| Formula | Space group | Theory | Formation energy [eV/atom] |
|---|---|---|---|
| MnFe3Si4 | R3 | r²SCAN | -0.28 |